{"formula": "H-Si(100) surface (2×1, 1 H on each dimer atom)", "case": "etch step (*Si)SiH3 → *SiH + SiH2(g) (SiH2 leaving; once the site has reacted with 2 H2), cell area 1.18 nm²", "xc": "r2SCAN+rVV10", "remark": "the saddle covers only part of the step", "Si-H distance at the transition state (a bond that the reaction forms) [Å]": 1.71, "silicon–hydrogen separation in the transition state for the bond that breaks [Å]": 1.68, "TS bond distance of the Si–Si bond cleaved in the reaction [Å]": 2.39}